formula & system & functional & mean distance from F to 3 Ga neighbours (for the defect's F) [Å] \\
\hline
wurtzite gallium mononitride & Fe-F pair (Fe$_{Ga}$–F$_{N}$), charge state +1, Cs symmetry & HSE06 at r2SCAN's lattice & 2.102 \\